CsInS₂ [C2/c] was studied in DFT (PBEsol), where its highest zone-center phonon frequency of the computed cell equals 336.8 1/cm.
ordered Zn₀.₇₅Hg₀.₂₅S [Amm2] was studied in Stillinger-Weber (force field), where its highest zone-center phonon frequency of the computed cell equals 566.7 1/cm and its energy of mixing ΔE_mix (reference states: ZnS and HgS, both in space group P42/mnm) equals 13.11 meV atom⁻¹.
Ba₄LiAg₃P₄ [Imm2] was studied in HSE06 hybrid DFT, where its highest zone-center phonon frequency of the computed cell equals 364.0 1/cm and its energy of mixing ΔE_mix (reference states: BaAgP and BaLiP, both in space group P63/mmc) equals 0.093 meV atom⁻¹.
ZnCdHfO₄ [Amm2] was studied in r2SCAN+D3(BJ)-ATM, where its highest zone-center phonon frequency of the computed cell equals 732.7 1/cm.
NbB4 [C2/m] was studied in PET-MAD-S 1.6 (machine-learned potential), where its highest zone-center phonon frequency of the computed cell equals 866.2 1/cm.
Within r2SCAN meta-GGA, Na₂AgTlBr₅Cl [P1] is found to have a highest zone-center phonon frequency of the computed cell of 183.6 1/cm and an energy of mixing ΔE_mix (reference states: Na₂AgTlCl₆ and Na₂AgTlBr₆, both in space group R3) of 2.264 meV atom⁻¹.
Within DFT (PBEsol), Ga2SbAs [Cm] is found to have a highest zone-center phonon frequency of the computed cell of 247.1 1/cm and an energy of mixing ΔE_mix (reference states: GaAs and GaSb, both in space group P63mc) of 30.20 meV atom⁻¹.
Within MACE-MPA-0+D3(BJ) (machine-learned potential), ordered SiSbTe₀.₅Se₂.₅ [P1] is found to have a highest zone-center phonon frequency of the computed cell of 484.5 1/cm and an energy of mixing ΔE_mix (reference states: SiSbTe₃ and SiSbSe₃, both in space group R3̄) of 1.642 meV atom⁻¹.
FeIr₃ [P4/mmm] (under biaxial strain of +3.6% in the (110) plane) was studied in PET-OMat-S (machine-learned potential), where its highest zone-center phonon frequency of the computed cell equals 188.1 1/cm, its strain-induced change in total energy equals 57.78 meV atom⁻¹ and its mean in-plane normal stress in the tension-positive convention equals 18.04 GPa.
Mn₃Pt [Pm3̄m] was studied in HSE06 hybrid DFT (remark: doubtful), where its highest zone-center phonon frequency of the computed cell equals 299.8 1/cm.
Ca3NP [P63/mmc] was studied in HSE06 hybrid DFT, where its highest zone-center phonon frequency of the computed cell equals 654.8 1/cm.
ordered In₀.₅Ga₀.₅Sb₀.₅P₀.₅ [Cm] was studied in DFT (PBEsol), where its highest zone-center phonon frequency of the computed cell equals 339.4 1/cm and its energy of mixing ΔE_mix (reference states: InGaP₂ and InGaSb₂, both in space group Cm) equals 42.22 meV atom⁻¹.
Rb₆Cl₂IBr₃ [C2] was studied in r2SCAN meta-GGA, where its highest zone-center phonon frequency of the computed cell equals 122.8 1/cm and its energy of mixing ΔE_mix (reference states: Rb₃ClBr₂ and Rb₃ClI₂, both in space group Immm) equals 3.569 meV atom⁻¹.
ordered Sn₀.₂₅Si₀.₇₅ [Pmn2₁] was studied in PET-OMat-S (machine-learned potential), where its highest zone-center phonon frequency of the computed cell equals 472.6 1/cm.
Within SevenNet-l3i5 (machine-learned potential), MoSi2-type Ti2Zn [I4/mmm] is found to have a highest zone-center phonon frequency of the computed cell of 243.4 1/cm.
Within r2SCAN meta-GGA, CaRh₃SnGe [P6̄m2] is found to have a highest zone-center phonon frequency of the computed cell of 303.9 1/cm.